Simulation summary

SnGe2Te3 (Cm); HSE06@PBE; calculated band-gap energy: 0.43 eV
(0 1 0)-oriented O4 Si1 Sn1 surface (Cmmm), film thickness 6.5 Å; HSE06@PBE; calculated band-gap energy: 3.15 eV
α-Sn (Fd-3m), (001) surface, 8.2 Å film, hydrogen-capped; LDA; calculated band-gap energy: 0.94 eV [experiment: bulk Sn (α, Fd-3m): band gap = 0.0 eV (0 K)]
(1 0 0)-oriented Al2 As1 Ga1 N2 surface (I-4m2), film thickness 5.1 Å; r²SCAN; calculated band-gap energy: 0.00 eV
(11-20)-oriented As1 Ga2 In3 P4 surface (R3m), film thickness 4.1 Å; GGA-PBE; calculated band-gap energy: 1.79 eV
(0 0 1)-oriented orthorhombic BaBr2 surface (Pnma), film thickness 14.8 Å; PBE0@PBE; calculated band-gap energy: 6.30 eV
C1 Nb2, slab model of the (100) surface, ca. 11 Å thick, outermost niobium exchanged for tungsten; r²SCAN; calculated band-gap energy: 0.00 eV
Mo1 O4 S4 W3 (Cm); r²SCAN; calculated band-gap energy: 0.85 eV
Ge3 H1 Si1, ultrathin sheet, F substituted for the outermost H atoms; vdW-DF; calculated band-gap energy: 0.36 eV
K1 Na1 Nb1 O6 Ta1 (F-43m); HSE06@PBE; calculated band-gap energy: 3.73 eV
Co4 Ni1 Pd1 S8 (F-43m); r²SCAN; calculated band-gap energy: 0.00 eV
InGaO3 (R-3); HSE06@PBE; calculated band-gap energy: 3.29 eV [experiment: InGaO3 (β-Ga2O3 type, C2/m): band gap = 3.3 eV (approximate)]